First-principles data

Compound; Space group; Case; Theory; Result
NiAgIn4; I422; -0.5% biaxial strain in the (001) plane; PBE; "lattice constant a 6.757 Å; lattice constant c 5.510 Å; density 8.263 g/cm³; mean distance to the nearest neighbour 2.842 Å; shortest distance from In to its first shell of neighbours 2.886 Å; longest distance from In to its first shell of neighbours 3.587 Å"
Sr2N (strontium subnitride); R-3m, rhombohedral; -; r2SCAN; "density of states within about 0.2 eV of the Fermi level 0.289 states/eV per atom; mean Fermi velocity 5.166 10⁵ m/s"
BiTeCl (bismuth telluride chloride); -; two-dimensional (2D) nanosheet, uniaxial ε = -1.6% along the shortest lattice translation; SCAN; "energy relative to the unstrained cell 1.358 meV/atom; uniaxial stress, positive in tension -0.508 N/m"
intermetallic NbW; Cmmm, orthorhombic; -; LDA; volume 16.2 Å³/atom